Calculated properties

| formula | symmetry | system | theory | density of states within about 0.2 eV of the Fermi level [states/eV per atom] |
|---|---|---|---|---|
| orthorhombic Sc₃GeS₂ | Immm | (0 0 1) slab, 11.2 Å thick | r2SCAN+SOC | 0.406 |